{"formula": "Ge2OBr2", "sg": "C2/m", "xc": "r2SCAN+rVV10", "effective mass mn* for electrons 16° away from [10−1] [m₀]": 0.30, "electron effective mass along the b axis [m₀]": 1.9, "effective mass mn* for electrons 17° away from [101] [m₀]": 2.3}
{"formula": "gadolinium niobium oxide (Gd3NbO7)", "sg": "Pnma", "xc": "r²SCAN", "nearest-neighbour Nb–O distance [Å]": 1.92, "nearest-neighbour Gd–O distance [Å]": 2.27}
{"formula": "intermetallic YMgAg4", "sg": "C2/m", "xc": "r²SCAN", "remark": "metallic, and in good metals electrons carry most of the heat", "bulk-to-shear modulus ratio": 2.92, "vl [km/s]": 3.86, "transverse speed of sound [km/s]": 1.87, "mean sound speed [km/s]": 2.10, "Debye temperature (ΘD) [K]": 232, "theoretical minimum κL [W m⁻¹ K⁻¹]": 0.58}
{"formula": "cobalt iridium phosphide (CoIrP)", "sg": "F-43m", "xc": "r²SCAN", "ε2^inter(0.5 eV)": 24, "ε2^inter(0.75 eV)": 13, "ε2^inter(1 eV)": 9.6, "ε2^inter(1.25 eV)": 11, "ε2^inter(1.5 eV)": 16, "ε2^inter(2 eV)": 22}